Computed values

ZrNiAl-type YPdAl
functional: DFT-PBEsol
theoretical energy band gap: 0.00 eV